DFT results

Calculations on NF3 adsorbed on θ-TaN(0001) terminated by a complete layer of NH at the sites of the next N (coverage 1.12 per nm², reacted: split into NF (on Ta) and 2 × F (on Ta), 2 F-N bonds opened) with rev-vdW-DF2 (remark: not checked against measurements; an idealized termination; other products may be lower) yield a reactive adsorption energy relative to the gas-phase molecule (negative = exothermic) of -4.28 eV.
Calculations on Hf(NEtMe)4 adsorbed on bare Ti(0001) (coverage 0.64 per nm², reacted: split into HfC12H30N4 (on Ti) and 2 × H (on Ti), 3 C-H bonds opened and 1 Hf-H and 1 Hf-C bonds formed) with vdW-DF2 (remark: the same calculation in r2SCAN+rVV10 missed its lab check; other products may be lower) yield a reactive adsorption energy relative to the gas-phase molecule (negative = exothermic) of -4.74 eV.
With RPBE-D3//r2SCAN+rVV10, we obtain for O3 on the SrO-terminated, hydroxylated tetragonal SrTiO3(001) surface (3.3 nm⁻² OH bridging two Sr atoms, 3.3 nm⁻² lattice OH) (coverage 0.83 per nm², reacted: split into O2 (on Sr) and O (on O and Sr), 1 O-O bond opened) (remark: not checked against measurements; the real surface's reconstruction is left out; the surface is metastable, as it has a lower form; other products may be lower) a reactive adsorption energy relative to the gas-phase molecule (negative = exothermic) of -0.81 eV.
Calculations on SiH2I2 on a GaN(0001) slab with OH on three out of four top Ga atoms and H2O on the others (coverage 0.95 per nm², reacted: split into SiOH3I (with OH from the surface, unbound) and I (on Ga), 1 I-Si bond opened) with r2SCAN+rVV10 (remark: not checked against measurements; the slab has an unscreened polarization field; the surface is metastable, as it has a lower form; other products may be lower) yield a reactive adsorption energy relative to the gas-phase molecule (negative = exothermic) of -1.72 eV.
Calculations on Re(0001) with adsorbed CF2 and no other surface species or termination layer (coverage 0.95 per nm², reacted: split into CF (on Re) and F (on Re), 1 C-F bond opened) with r2SCAN+rVV10 (remark: this method missed its lab check; other products may be lower) yield a reactive adsorption energy relative to the gas-phase molecule (negative = exothermic) of -4.30 eV.
With ωB97M-V//r2SCAN+rVV10, we obtain for Hf(NEtMe)4 adsorbed on hydroxylated bixbyite In2O3(111), with 3.4 bridging OH per nm² (coverage 0.56 per nm², reacted: HfC12H33N4 (with H from the surface, on O)) (remark: not checked against measurements; other products may be lower) a reactive adsorption energy relative to the gas-phase molecule (negative = exothermic) of -2.25 eV.
With HSE06-D3//r2SCAN+rVV10, we obtain for HBr adsorbed on Si(111), with one OH on each top Si atom (coverage 0.87 per nm², reacted: split into Br (unbound) and H (on O), 1 Br-H bond opened) (remark: not checked against measurements; an idealized termination; other products may be lower) a reactive adsorption energy relative to the gas-phase molecule (negative = exothermic) of -0.65 eV.
With HSE06-D3//r2SCAN+rVV10, we obtain for NH2 adsorbed on hydroxylated α-Al2O3(0001), with 5.1 terminal OH and 5.1 bridging OH per nm² (coverage 0.73 per nm², reacted: NH3 (with H from the surface, unbound)) (remark: not checked against measurements; other products may be lower) a reactive adsorption energy relative to the gas-phase molecule (negative = exothermic) of -1.52 eV.
With RPBE-D3//r2SCAN+rVV10, we obtain for ClF3 adsorbed on bare bixbyite Y2O3(111) (coverage 0.52 per nm², reacted: split into F2Cl (on Y) and F (on Y), 1 Cl-F bond opened) (remark: not checked against measurements; the gap nearly closes, so it's sensitive to the cell and method) a reactive adsorption energy relative to the gas-phase molecule (negative = exothermic) of -4.30 eV.
Calculations on Ta(NtBu)(NEt2)3 adsorbed on bare TiN(111), ending in Ti (coverage 0.68 per nm², reacted: split into TaC16H38N4 (on Ti) and H (on Ti), 2 C-H bonds opened and 1 Ta-H bond formed) with rev-vdW-DF2 (remark: the same calculation in r2SCAN+rVV10 missed its lab check; other products may be lower) yield a reactive adsorption energy relative to the gas-phase molecule (negative = exothermic) of -6.37 eV.
With RPBE-D3//r2SCAN+rVV10, we obtain for atomic N adsorbed on diamond(111), with one H on each top C atom (coverage 1.14 per nm², reacted: NH (with H from the surface, on C)) (remark: not checked against measurements; other products may be lower) a reactive adsorption energy relative to the gas-phase molecule (negative = exothermic) of -2.89 eV.
Calculations on F2 adsorbed on aminated monoclinic HfO2 (001) with surface densities of 3.8 bridging NH2 and 3.8 bridging OH per nm² (coverage 0.95 per nm², reacted: split into F (on N) and F (on Hf), 1 F-F bond opened) with r2SCAN+rVV10 (remark: not checked against measurements; the surface is metastable, as it has a lower form; other products may be lower) yield a reactive adsorption energy relative to the gas-phase molecule (negative = exothermic) of -4.66 eV.
Calculations on Ti(OiPr)4 adsorbed on hydroxylated rutile SnO2(110), with 4.7 terminal OH and 4.7 bridging OH per nm² (coverage 0.58 per nm², reacted: TiC12H29O4 (with H from the surface, on O)) with HSE06-D3//r2SCAN+rVV10 (remark: not checked against measurements; depends on the slab's thickness; other products may be lower) yield a reactive adsorption energy relative to the gas-phase molecule (negative = exothermic) of -1.83 eV.
With ωB97M-V//r2SCAN+rVV10, we obtain for acetylacetone (enol) adsorbed on hydroxylated MgO(111), with 13.1 bridging OH per nm² (coverage 1.09 per nm², reacted: split into C5H7O2 (unbound) and H (on O), 1 O-H bond opened) (remark: not checked against measurements; other products may be lower) a reactive adsorption energy relative to the gas-phase molecule (negative = exothermic) of -0.69 eV.
With rev-vdW-DF2//r2SCAN+rVV10, we obtain for Si2Cl6 adsorbed on the hydroxylated (010) surface of β-Ga2O3 bearing 5.8 terminal OH/nm² and 5.8 bridging OH/nm² (coverage 0.73 per nm², reacted: split into Si2Cl5 (on O) and Cl (on Ga), 1 Si-Cl bond opened) (remark: not checked against measurements; other products may be lower) a reactive adsorption energy relative to the gas-phase molecule (negative = exothermic) of -1.68 eV.
With ωB97M-V//r2SCAN+rVV10, we obtain for H2O2/β-Si3N4(0001) (clean surface) (coverage 0.67 per nm², reacted: split into 2 × OH (on Si), 1 O-O bond opened) (remark: not checked against measurements; the surface is metastable, as it has a lower form; other products may be lower) a reactive adsorption energy relative to the gas-phase molecule (negative = exothermic) of -6.11 eV.
With r2SCAN+rVV10, we obtain for BCl3 adsorbed at the bare (110) facet of RuO2 (coverage 0.85 per nm², reacted: split into BCl2 (on O and Ru) and Cl (on Ru), 1 B-Cl bond opened) (remark: this method missed its lab check; the slab's magnetism is unchecked; the slab's magnetism is probably much exaggerated; other products may be lower) a reactive adsorption energy relative to the gas-phase molecule (negative = exothermic) of -3.02 eV.
Calculations on MoCl5 on pristine rutile-type TiO2(110) (coverage 0.87 per nm², reacted: split into MoCl3 (on O and Ti) and 2 × Cl (on Ti), 2 Mo-Cl bonds opened) with rev-vdW-DF2//r2SCAN+rVV10 (remark: not checked against measurements; depends on the slab's thickness; other products may be lower) yield a reactive adsorption energy relative to the gas-phase molecule (negative = exothermic) of -2.61 eV.
Calculations on SiMe2Cl2 adsorbed on bare monoclinic ZrO2(-111) (coverage 0.75 per nm², reacted: split into SiC2H6Cl (on O and Zr) and Cl (on Zr), 1 Si-Cl bond opened) with HSE06-D3//r2SCAN+rVV10 (remark: not checked against measurements; other products may be lower) yield a reactive adsorption energy relative to the gas-phase molecule (negative = exothermic) of -3.00 eV.
With RPBE-D3//r2SCAN+rVV10, we obtain for CF2 adsorbed on α-cristobalite SiO2(101) with 4.9 NH2 per nm² (coverage 0.61 per nm², reacted: CH2NF2 (with NH2 from the surface, on Si)) (remark: not checked against measurements; the surface is metastable, as it has a lower form; other products may be lower) a reactive adsorption energy relative to the gas-phase molecule (negative = exothermic) of -1.81 eV.
With rev-vdW-DF2, we obtain for Hf(NMe2)4 adsorbed on Pt(111), with a quarter layer of O in fcc hollows (2×2) (coverage 0.94 per nm², reacted: split into HfC8H23N4 (on O and Pt) and H (on Pt), 2 C-H bonds opened and 1 N-H bond formed) (remark: not checked against measurements; other products may be lower) a reactive adsorption energy relative to the gas-phase molecule (negative = exothermic) of -3.43 eV.
Calculations on O2 adsorbed at the bare (110) facet of GaP (coverage 0.80 per nm², reacted: split into 2 × O (on Ga and P), 1 O-O bond opened) with r2SCAN+rVV10 (remark: this method missed its lab check; other products may be lower) yield a reactive adsorption energy relative to the gas-phase molecule (negative = exothermic) of -4.86 eV.
Calculations on HBr adsorbed on bare rutile GeO2(110) (coverage 0.93 per nm², reacted: split into Br (on Ge) and H (on O), 1 Br-H bond opened) with RPBE-D3//r2SCAN+rVV10 (remark: not checked against measurements; depends on the slab's thickness) yield a reactive adsorption energy relative to the gas-phase molecule (negative = exothermic) of -1.59 eV.
With rev-vdW-DF2//r2SCAN+rVV10, we obtain for Si2Cl6 adsorbed on bare AlN(10-10) (coverage 1.08 per nm², reacted: split into Si2Cl4 (on Al and N) and 2 × Cl (on Al), 2 Si-Cl bonds opened) (remark: not checked against measurements; other products may be lower) a reactive adsorption energy relative to the gas-phase molecule (negative = exothermic) of -5.93 eV.